Calculated properties

[RPBE//rev-vdW-DF2] adsorbed cyclo[C(CH(CH3)2)CH2CH2CH(CH3)CHCH] on the Ru(10-11) surface (remark: the same calculation in rev-vdW-DF2 missed its lab check): E_form using CH4 gas and H2 gas as references = 9.48 eV
[optB88-vdW//rev-vdW-DF2] SiCl2N(CH3)2* on Si-terminated C54-TiSi2(111) (remark: the same calculation in rev-vdW-DF2 missed its lab check): formation energy w.r.t. CH4(g), NH3(g), SiH4(g), HCl(g) and H2(g) = -1.68 eV
[HSE06 hybrid DFT] substitutional nitrogen impurity (N_O) in an amorphous oxide of In and Ga in the atomic ratio 1:2, oxygen position formerly bound to gallium at 1.93, 1.95 and 1.97 Å and indium at 2.15 Å, Fermi level at the bottom of the conduction band, relative to half a molecule each of N2 and O2 (remark: a learned potential made the glass; not checked against measurements, and a related check on crystals missed; one site in one model; may include the glass's own relaxation; includes a lasting rearrangement of the glass): formation energy in charge state +1 = 5.47 eV
[HSE06 (relaxed in HSE06)] an interstitial O2 molecule in amorphous InGaZnO4, at a site beside a void where it rests at charge 0 as a triplet O2 molecule, with O bonded to In at 2.63 Å, and O bonded to no metal, Fermi level at the conduction band minimum, against O2 gas (remark: a learned potential made the glass; not checked against measurements, and a related check on crystals missed; without dispersion; one site in one model): formation energy in charge state 0 = 0.56 eV, formation energy in charge state -1 = 0.35 eV, formation energy in charge state -2 = -0.15 eV
[HSE06 hybrid DFT] near-interface Si vacancy in a pseudomorphic Si0.5Ge0.5/Si(001) heterostructure, 4.9 Å into the Si0.5Ge0.5 from interface 1, at a site bonded to 2 Ge + 2 Si, Fermi level at the VBM of Si0.5Ge0.5, against Si (remark: one site in one model; not checked against measurements): defect formation energy in charge state 0 = 3.01 eV, defect formation energy in charge state -1 = 3.37 eV, defect formation energy in charge state -2 = 3.97 eV
[r2SCAN+rVV10//rev-vdW-DF2] AlHCl adsorbed on the Al-terminated (110) surface of γ-TiAl (remark: the same calculation in rev-vdW-DF2 missed its lab check; some starts fell apart, so it may be short-lived; the slab's lower magnetic state isn't used): E_form (ref. Al(s), HCl(g)) = -2.15 eV
[rev-vdW-DF2] Ni(CH3NC(CH3)NCH2)(Me-amd) adsorbed on Al/Ni-terminated NiAl(110), Me-amd: N,N'-dimethylacetamidinate (remark: this method missed its lab check): formation energy ΔE_f with respect to solid nickel and gaseous CH4, NH3 and H2 = 7.73 eV
[rev-vdW-DF2] H adatom on Mo(110) already carrying 7.1 CO species/nm², slab cell with a surface area of 1.12 nm² (remark: this method missed its lab check on clean surfaces): ΔE_f (vs. H2(g)) = -0.54 eV, E_ads − E_ads(clean surface), positive if weaker = 0.17 eV
[HSE06 hybrid DFT] Ga vacancy near the interface of Al2O3 on GaN(0001), 3.4 Å into the GaN from interface 1, the Ga face, (0001), of GaN against Al2O3, at a site bonded to 4 N, Fermi level at the VBM of GaN, against α-Ga (remark: one site in one model; the defect moves or rebonds away from this site; includes a wider rearrangement of the stack; a hybrid's energy for a metal is a doubtful reference; not checked against measurements): defect formation energy in charge state +1 = 6.38 eV
[r2SCAN meta-GGA] substitutional fluorine impurity (F_O) in an amorphous oxide of In and Zn in the atomic ratio 1:5, oxygen position formerly bound to zinc at 1.96, 1.98 and 2.00 Å and indium at 2.23 Å, Fermi level at the bottom of the conduction band, relative to half a molecule each of F2 and O2 (remark: a learned potential made the glass; not checked against measurements; one site in one model): formation energy in charge state +1 = -1.16 eV
[rev-vdW-DF2] adsorbed cyclo-CH(SiCl2)CHCHCHCH on the Si-terminated (210) surface of TiSi (indexed with b < c < a) (remark: this method missed its lab check): energy of formation from HCl(g), SiH4(g), CH4(g) and H2(g) = 2.24 eV
[r2SCAN+rVV10//rev-vdW-DF2] CH2CHCH2 adsorbed on Co/Si-terminated CoSi(100) precovered with 13.7 Si per nm², 1.17 nm² cell (remark: the same calculation in rev-vdW-DF2 missed its lab check on clean surfaces; the surface itself rearranges; the layer rearranges into a higher form than its reference, and a lower one may exist; the slab's lower magnetic state isn't used): E_form using CH4 gas and H2 gas as references = 1.74 eV, E_ads − E_ads(clean surface), positive if weaker = -0.28 eV
[rev-vdW-DF2] CH3N adsorbed on the nitrogen-terminated (10-11) face of epsilon-phase TaN (remark: this method missed its lab check): E_form (ref. CH4(g), NH3(g), H2(g)) = -0.79 eV
[HISS] fluorine substituting for oxygen in amorphous indium gallium zinc oxide (In:Ga:Zn = 10:1:1), oxygen position formerly bound to gallium (1.87 Å) and indium (2.19, 2.31 Å), electron chemical potential at the CBM, atomic references ½F2 and ½O2 (remark: a learned potential made the glass; not checked against measurements; one site in one model; includes a lasting rearrangement of the glass): formation energy in charge state -1 = 1.30 eV
[RPBE//rev-vdW-DF2] SiClCH3 adsorbed on Si-terminated ZrSi2(021) (axes c < a < b) (remark: the same calculation in rev-vdW-DF2 missed its lab check): energy of formation from CH4(g), SiH4(g), HCl(g) and H2(g) = -0.74 eV
[rev-vdW-DF2] SiClN(CH3)2 adsorbate on a Ni/Si-terminated NiSi(010) slab (bulk axes b < a < c) (remark: this method missed its lab check): formation energy w.r.t. CH4(g), NH3(g), SiH4(g), HCl(g) and H2(g) = -1.33 eV
[rev-vdW-DF2] adsorbed OCH(O)NCHO on Cu(111) (remark: this method missed its lab check): energy of formation from H2O(g), CH4(g), NH3(g) and H2(g) = 4.30 eV
[HISS] fluorine substituting for oxygen in amorphous indium gallium zinc oxide (In:Ga:Zn = 1:3:6), E_F at the CB minimum, chemical potentials set to half the F2 and O2 energies, oxygen site previously 1.83 Å from Ga, 2.04 Å from Zn and 2.13 Å from In (remark: a learned potential made the glass; not checked against measurements; one site in one model): formation energy in charge state +1 = -0.29 eV, formation energy in charge state -1 = 0.16 eV
[RPBE//rev-vdW-DF2] CCHCHCHCHC adsorbed on CsCl-type RuSi(110) with Ru/Si termination (remark: the same calculation in rev-vdW-DF2 missed its lab check): E_form using CH4 gas and H2 gas as references = 9.63 eV
[RPBE//rev-vdW-DF2] CH3CC adsorbed on Al/Ir-terminated IrAl(110) (remark: the same calculation in rev-vdW-DF2 missed its lab check): E_form using CH4 gas and H2 gas as references = 4.20 eV
[rev-vdW-DF2] adsorbed CH3NC(CH3)NC on Ni(111) (remark: this method missed its lab check): E_form (ref. CH4(g), NH3(g), H2(g)) = 4.15 eV
[HSE06 hybrid DFT] near-interface V_O in a HfO2/SiO2/Si(001) heterostructure, 3.5 Å into the amorphous HfO2 from interface 2, the first interface of SiO2 with HfO2, at a site bonded to 3 Hf, Fermi level at the VBM of Si, against O2 molecules (remark: one site in one model; a nearby site is lower; a lower state of another sort isn't counted; not checked against measurements): defect formation energy in charge state +1 = 5.59 eV
[rev-vdW-DF2] CH3NC(CH3)NCH adsorbed on Rh(111) (remark: this method missed its lab check; some starts fell apart, so it may be short-lived): E_form (ref. CH4(g), NH3(g), H2(g)) = 3.59 eV
[RPBE//rev-vdW-DF2] CH3CH2CH(ads) on Si-terminated MoSi2(112), tetragonal phase (remark: the same calculation in rev-vdW-DF2 missed its lab check): E_form using CH4 gas and H2 gas as references = 2.63 eV